Simulation summary

Calculations on Mo(C6H6)2 adsorbed on Mo(110) already carrying 9.1 CO adsorbates per square nanometre (in-plane cell area 1.75 nm²) with rev-vdW-DF2 (remark: the program warned about an electronic state) yield a q_Bader(ads) of 0.15 e, an adsorption-induced work function change of -1.47 eV and a maximum harmonic vibrational wavenumber of the adsorbate of 3128 cm⁻¹.
With rev-vdW-DF2, we obtain for atomic Cl adsorbed on Co/Si-terminated CoSi(100) precovered with 1.3 iPr-amd per nm² (1.56 nm² cell, iPr-amd: N,N'-diisopropylacetamidinate) a q_Bader(ads) of -0.59 e, an adsorption-induced work function change of 0.14 eV and a maximum harmonic vibrational wavenumber of the adsorbate of 216 cm⁻¹.
With rev-vdW-DF2, we obtain for CH3CH2O adsorbed on Rh(111) precovered with 1.9 (Cp) per nm² (1.57 nm² cell) a q_Bader(ads) of -0.45 e, an adsorption-induced work function change of -0.21 eV and a maximum harmonic vibrational wavenumber of the adsorbate of 3004 cm⁻¹.
Calculations on Ni(iPr-dad)2 adsorbed on Ni/Si-terminated NiSi(111) precovered with 2.6 Si per nm² (1.54 nm² cell, iPr-dad: 1,4-diisopropyl-1,4-diazabutadiene) with rev-vdW-DF2 yield a q_Bader(ads) of 0.27 e, an adsorption-induced work function change of -1.51 eV and a maximum harmonic vibrational wavenumber of the adsorbate of 3083 cm⁻¹.